Calculated properties

| Formula | Symmetry | Case | Functional | Average displacement of first-nearest-neighbor atoms away from the defect site [angstrom] | Largest displacement magnitude among host-lattice atoms [angstrom] |
|---|---|---|---|---|---|
| Sc2O2Se | I4/mmm | neutral Vac_O, 25-atom simulation cell | DFT (PBEsol) | 0.017 | 0.096 |
| BiSbTe2 | P3m1 | neutral Vac_Bi (site 2 of 3), 36-atom simulation cell | PBE+D3(BJ) | -0.034 | 0.229 |
| Ga6PAs3Sb2 | Pmm2 | neutral Vac_Ga (site 3 of 6), 24-atom simulation cell | DFT (PBE) | -0.141 | 0.172 |
| Ti5Ge3 | P63/mcm | neutral Vac_Ge, 32-atom simulation cell | DFT (PBEsol) | -0.019 | 0.167 |